Computed values

compound	system	functional	remark	result
formation of [AsO$_2$(C$_3$H$_2$O$_4$)(OH)]²⁻ from [As(C$_3$H$_2$O$_4$)(OH)$_4$]⁻ in water with release of H$_2$O and H⁺	ligand, in any protonation state: malonate	ωB97M-V/SMD//B3LYP-D4 with 12 explicit outer waters	this method missed its lab check; the method's mean absolute error on like measurements is 1.6 log units	acid dissociation constant (pKa) at 25 °C 7.1; Δ$_r$G⦵(25 °C) 40.6 kJ mol⁻¹
reaction [Ce(C$_3$H$_3$O$_4$)(H$_2$O)$_7$]³⁺ ⇌ [Ce(C$_3$H$_3$O$_4$)(OH)(H$_2$O)$_6$]²⁺ + H⁺ in aqueous solution	ligand, in any protonation state: malonate	PBE0-D3(BJ)/SMD//B3LYP-D4 with 12 explicit outer waters	the same calculation in ωB97M-V/SMD missed its lab check; the method's mean absolute error on like measurements is 2.2 log units	acid dissociation constant (pKa) at 25 °C -0.9
formation of neutral [Ba(HPO$_4$)(H$_2$O)$_7$] plus H$_2$O and H⁺ from the [Ba(H$_2$PO$_4$)(H$_2$O)$_8$]⁺ cation in water	ligand, in any protonation state: phosphate	LC-ωPBE-D3(BJ)/SMD//B3LYP-D4 with no outer waters and a literature proton hydration energy	the same calculation in ωB97M-V/SMD missed its lab check; the method's mean absolute error on like measurements is 4.1 log units	acid dissociation constant (pKa) at 25 °C 3.8
reaction [WO$_2$(C$_3$H$_3$O$_4$)$_2$(H$_2$O)](aq) ⇌ [WO$_2$(C$_3$H$_3$O$_4$)$_2$(OH)]⁻(aq) + H⁺(aq)	ligand, in any protonation state: malonate	ωB97M-V/SMD//B3LYP-D4 with no outer waters and a literature proton hydration energy	this method missed its lab check; the method's mean absolute error on like measurements is 4.1 log units	acid dissociation constant (pKa) at 25 °C -6.6; Δ$_r$G⦵(25 °C) -37.4 kJ mol⁻¹
the aqueous equilibrium [La(C2HO4)(H2O)7]²⁺ ⇌ [La(C2O4)(H2O)7]⁺ + H⁺	ligand, in any protonation state: oxalate	LC-ωPBE-D3(BJ)/SMD//B3LYP-D4 with no outer waters and a literature proton hydration energy	the same calculation in ωB97M-V/SMD missed its lab check; the method's mean absolute error on like measurements is 4.1 log units	acid dissociation constant (pKa) at 25 °C 1.3
the aqueous equilibrium [MoOF(OH)3(H2O)]⁻ ⇌ [MoOF(OH)4]²⁻ + H⁺	-	LC-ωPBE-D3(BJ)/SMD//B3LYP-D4 with no outer waters and a literature proton hydration energy	the same calculation in ωB97M-V/SMD missed its lab check; the method's mean absolute error on like measurements is 4.1 log units	acid dissociation constant (pKa) at 25 °C 17.3
aqueous-phase deprotonation [Zn(C$_3$H$_4$N$_2$)$_2$(H$_2$O)$_4$]²⁺ → [Zn(C$_3$H$_4$N$_2$)$_2$(OH)(H$_2$O)]⁺ + H⁺ + 2 H$_2$O	ligand, in any protonation state: imidazole	r²SCAN-D4/SMD//B3LYP-D4 with 12 explicit outer waters	the same calculation in ωB97M-V/SMD missed its lab check; the method's mean absolute error on like measurements is 2.6 log units	acid dissociation constant (pKa) at 25 °C 4.8
the aqueous equilibrium [Cd(C6H5O2)(H2O)4]⁺ ⇌ [Cd(C6H4O2)(H2O)3] + H2O + H⁺	ligand, in any protonation state: catecholate	ωB97M-V/SMD//B3LYP-D4 with 12 explicit outer waters plus a DLPNO-CCSD(T) correction found without them	the same calculation in ωB97M-V/SMD missed its lab check; the method's mean absolute error on like measurements is 1.9 log units	acid dissociation constant (pKa) at 25 °C 6.6
reaction [As(H$_3$SiO$_4$)(OH)$_2$](aq) ⇌ [As(H$_2$SiO$_4$)(OH)$_2$]⁻(aq) + H⁺(aq)	ligand, in any protonation state: silicate	ωB97M-V/SMD//B3LYP-D4 with 12 explicit outer waters	this method missed its lab check; the method's mean absolute error on like measurements is 1.6 log units	acid dissociation constant (pKa) at 25 °C 9.3; Δ$_r$G⦵(25 °C) 53.3 kJ mol⁻¹
reaction [Zr(C$_2$O$_4$)$_2$(H$_2$O)$_4$](aq) ⇌ [Zr(C$_2$O$_4$)$_2$(OH)(H$_2$O)$_3$]⁻(aq) + H⁺(aq)	ligand, in any protonation state: oxalate	r²SCAN-D4/SMD//B3LYP-D4 with no outer waters and a literature proton hydration energy	the same calculation in ωB97M-V/SMD missed its lab check; the method's mean absolute error on like measurements is 4.0 log units	acid dissociation constant (pKa) at 25 °C 0.8
aqueous deprotonation step [Ag(C$_3$H$_2$O$_4$)(H$_2$O)]⁻ → [Ag(C$_3$H$_2$O$_4$)(OH)]²⁻ + H⁺	ligand, in any protonation state: malonate	PBE0-D3(BJ)/SMD//B3LYP-D4 with 12 explicit outer waters	the same calculation in ωB97M-V/SMD missed its lab check; the method's mean absolute error on like measurements is 2.2 log units	acid dissociation constant (pKa) at 25 °C 11.2
formation of [AsO$_2$(HPO$_4$)(OH)]²⁻ from [As(HPO$_4$)(OH)$_4$]⁻ in water with release of H$_2$O and H⁺	ligand, in any protonation state: phosphate	ωB97M-V/SMD//B3LYP-D4 with no outer waters and a literature proton hydration energy	this method missed its lab check; the method's mean absolute error on like measurements is 4.1 log units	acid dissociation constant (pKa) at 25 °C 2.2; Δ$_r$G⦵(25 °C) 12.3 kJ mol⁻¹
aqueous deprotonation step [AsO$_2$(C$_2$H$_3$O$_2$)(OH)]⁻ → [AsO$_3$(C$_2$H$_3$O$_2$)]²⁻ + H⁺	ligand, in any protonation state: acetate	ωB97M-V/SMD//B3LYP-D4 with no outer waters and a literature proton hydration energy	this method missed its lab check; the method's mean absolute error on like measurements is 4.1 log units	acid dissociation constant (pKa) at 25 °C 11.2; Δ$_r$G⦵(25 °C) 64.1 kJ mol⁻¹
reaction [Ag(C$_5$H$_7$O$_2$)(H$_2$O)](aq) ⇌ [Ag(C$_5$H$_7$O$_2$)(OH)]⁻(aq) + H⁺(aq)	ligand, in any protonation state: acetylacetonate	LC-ωPBE-D3(BJ)/SMD//B3LYP-D4 with no outer waters and a literature proton hydration energy	the same calculation in ωB97M-V/SMD missed its lab check; the method's mean absolute error on like measurements is 4.1 log units	acid dissociation constant (pKa) at 25 °C 13.5
aqueous-phase deprotonation [Sc(C$_5$H$_7$O$_2$)(H$_2$O)$_5$]²⁺ → [Sc(C$_5$H$_7$O$_2$)(OH)(H$_2$O)$_3$]⁺ + H⁺ + H$_2$O	ligand, in any protonation state: acetylacetonate	ωB97M-V/C-PCM//B3LYP-D4 with no outer waters and a literature proton hydration energy	the same calculation in ωB97M-V/SMD missed its lab check	acid dissociation constant (pKa) at 25 °C -1.9
aqueous deprotonation step [Ru(C$_6$H$_4$O$_2$)$_2$(H$_2$O)$_2$]⁻ → [Ru(C$_6$H$_4$O$_2$)$_2$(OH)(H$_2$O)]²⁻ + H⁺	ligand, in any protonation state: catecholate	ωB97M-V/SMD//B3LYP-D4 with no outer waters and a literature proton hydration energy	this method missed its lab check; the method's mean absolute error on like measurements is 4.1 log units	acid dissociation constant (pKa) at 25 °C 9.9; Δ$_r$G⦵(25 °C) 56.7 kJ mol⁻¹
the aqueous equilibrium [Sc(C2H5O7P2)(H2O)4] ⇌ [Sc(C2H5O7P2)(OH)(H2O)3]⁻ + H⁺	ligand, in any protonation state: 1-hydroxyethane-1,1-diphosphonate	LC-ωPBE-D3(BJ)/SMD//B3LYP-D4 with no outer waters and a literature proton hydration energy	the same calculation in ωB97M-V/SMD missed its lab check; the method's mean absolute error on like measurements is 4.1 log units	acid dissociation constant (pKa) at 25 °C 5.4
aqueous deprotonation step [Sn(C$_6$H$_5$O$_7$)(H$_2$O)]⁻ → [Sn(C$_6$H$_4$O$_7$)(H$_2$O)]²⁻ + H⁺	ligand, in any protonation state: citrate	ωB97M-V/C-PCM//B3LYP-D4 with no outer waters and a literature proton hydration energy	the same calculation in ωB97M-V/SMD missed its lab check	acid dissociation constant (pKa) at 25 °C 8.9
aqueous-phase deprotonation [Hg(C$_3$H$_4$N$_2$)(H$_2$O)$_5$]²⁺ → [Hg(C$_3$H$_4$N$_2$)(OH)(H$_2$O)]⁺ + H⁺ + 3 H$_2$O	ligand, in any protonation state: imidazole	ωB97M-V/SMD//B3LYP-D4 with no outer waters and a literature proton hydration energy	this method missed its lab check; the method's mean absolute error on like measurements is 4.1 log units	acid dissociation constant (pKa) at 25 °C -5.3; Δ$_r$G⦵(25 °C) -30.2 kJ mol⁻¹
aqueous equilibrium [Pb(C2H5O7P2)(H2O)3]⁻ ⇌ [Pb(C2H4O7P2)(H2O)]²⁻ + 2 H2O + H⁺	ligand, in any protonation state: 1-hydroxyethane-1,1-diphosphonate	r²SCAN-D4/SMD//B3LYP-D4 with 12 explicit outer waters	the same calculation in ωB97M-V/SMD missed its lab check; the method's mean absolute error on like measurements is 2.6 log units	acid dissociation constant (pKa) at 25 °C 1.7
reaction [Ru(C$_2$O$_4$)(H$_2$O)$_4$](aq) ⇌ [Ru(C$_2$O$_4$)(OH)(H$_2$O)$_3$]⁻(aq) + H⁺(aq)	ligand, in any protonation state: oxalate	r²SCAN-D4/SMD//B3LYP-D4 with 12 explicit outer waters	the same calculation in ωB97M-V/SMD missed its lab check; the method's mean absolute error on like measurements is 2.6 log units	acid dissociation constant (pKa) at 25 °C 6.8
aqueous deprotonation step [TeO(HO$_2$)$_2$(OH)$_3$]⁻ → [TeO$_2$(HO$_2$)$_2$(OH)$_2$]²⁻ + H⁺	ligand, in any protonation state: peroxide	PBE0-D3(BJ)/SMD//B3LYP-D4 with no outer waters and a literature proton hydration energy	the same calculation in ωB97M-V/SMD missed its lab check; the method's mean absolute error on like measurements is 4.1 log units	acid dissociation constant (pKa) at 25 °C 11.8
ionization equilibrium [CeF3(H2O)5]⁺ ⇌ H⁺ + [CeF3(OH)(H2O)3] + H2O in aqueous media	-	PBE0-D3(BJ)/SMD//B3LYP-D4 with 12 explicit outer waters	the same calculation in ωB97M-V/SMD missed its lab check; the method's mean absolute error on like measurements is 2.2 log units	acid dissociation constant (pKa) at 25 °C 0.6
reaction [Ba(C$_4$H$_4$O$_6$)(H$_2$O)$_6$](aq) ⇌ [Ba(C$_4$H$_4$O$_6$)(OH)(H$_2$O)$_5$]⁻(aq) + H⁺(aq)	ligand, in any protonation state: L-tartrate	LC-ωPBE-D3(BJ)/SMD//B3LYP-D4 with no outer waters and a literature proton hydration energy	the same calculation in ωB97M-V/SMD missed its lab check; the method's mean absolute error on like measurements is 4.1 log units	acid dissociation constant (pKa) at 25 °C 19.5
loss of H⁺ from [Ru(HSO$_4$)(H$_2$O)$_5$]⁺ to give [Ru(SO$_4$)(H$_2$O)$_5$] in water	ligand, in any protonation state: sulfate	PBE0-D3(BJ)/SMD//B3LYP-D4 with no outer waters and a literature proton hydration energy	the same calculation in ωB97M-V/SMD missed its lab check; the method's mean absolute error on like measurements is 4.1 log units; a structure keeps a stray imaginary mode	acid dissociation constant (pKa) at 25 °C -2.2
Ge(H$_3$SiO$_4$)$_2$(OH)$_2$(aq) + H$_2$O = Ge(H$_3$SiO$_4$)$_2$(OH)$_3$⁻ + H⁺	ligand, in any protonation state: silicate	r²SCAN-D4/SMD//B3LYP-D4 with no outer waters and a literature proton hydration energy	the same calculation in ωB97M-V/SMD missed its lab check; the method's mean absolute error on like measurements is 4.0 log units	acid dissociation constant (pKa) at 25 °C 5.9
[Zn(C$_2$H$_3$N$_3$)$_2$(H$_2$O)$_4$]²⁺(aq) ⇌ [Zn(C$_2$H$_2$N$_3$)(C$_2$H$_3$N$_3$)(H$_2$O)$_4$]⁺(aq) + H⁺(aq)	ligand, in any protonation state: 1,2,4-triazole	ωB97M-V/C-PCM//B3LYP-D4 with no outer waters and a literature proton hydration energy	the same calculation in ωB97M-V/SMD missed its lab check	acid dissociation constant (pKa) at 25 °C 3.9
formation of [Pb(C$_6$H$_4$O$_7$)(H$_2$O)]²⁻ from [Pb(C$_6$H$_5$O$_7$)(H$_2$O)$_2$]⁻ in water with release of H$_2$O and H⁺	ligand, in any protonation state: citrate	ωB97M-V/C-PCM//B3LYP-D4 with no outer waters and a literature proton hydration energy	the same calculation in ωB97M-V/SMD missed its lab check	acid dissociation constant (pKa) at 25 °C 11.0
[Ce(C$_2$H$_3$O$_2$)$_2$(H$_2$O)$_6$]⁺(aq) ⇌ [Ce(C$_2$H$_3$O$_2$)$_2$(OH)(H$_2$O)$_3$](aq) + 2 H$_2$O + H⁺(aq)	ligand, in any protonation state: acetate	r²SCAN-D4/SMD//B3LYP-D4 with no outer waters and a literature proton hydration energy	the same calculation in ωB97M-V/SMD missed its lab check; the method's mean absolute error on like measurements is 4.0 log units; Ce's f orbital was held fixed, which can move it by several kJ/mol	acid dissociation constant (pKa) at 25 °C 10.3
reaction [Ca(C$_4$H$_4$O$_6$)(H$_2$O)$_5$](aq) ⇌ [Ca(C$_4$H$_4$O$_6$)(OH)(H$_2$O)$_4$]⁻(aq) + H⁺(aq)	ligand, in any protonation state: L-tartrate	ωB97M-V/SMD//B3LYP-D4 with no outer waters and a literature proton hydration energy	this method missed its lab check; the method's mean absolute error on like measurements is 4.1 log units	acid dissociation constant (pKa) at 25 °C 15.3; Δ$_r$G⦵(25 °C) 87.2 kJ mol⁻¹
Ca(C$_2$H$_6$O$_7$P$_2$)(H$_2$O)$_5$(aq) + H$_2$O = Ca(C$_2$H$_5$O$_7$P$_2$)(H$_2$O)$_6$⁻ + H⁺	ligand, in any protonation state: 1-hydroxyethane-1,1-diphosphonate	ωB97M-V/SMD//B3LYP-D4 with 12 explicit outer waters	this method missed its lab check; the method's mean absolute error on like measurements is 1.6 log units	acid dissociation constant (pKa) at 25 °C 5.7; Δ$_r$G⦵(25 °C) 32.3 kJ mol⁻¹
aqueous-phase process [Ce(SO$_4$)(H$_2$O)$_7$]²⁺ + H$_2$O → [Ce(SO$_4$)(OH)(H$_2$O)$_7$]⁺ + H⁺	ligand, in any protonation state: sulfate	ωB97M-V/SMD//B3LYP-D4 with no outer waters and a literature proton hydration energy	this method missed its lab check; the method's mean absolute error on like measurements is 4.1 log units	acid dissociation constant (pKa) at 25 °C -3.2; Δ$_r$G⦵(25 °C) -18.5 kJ mol⁻¹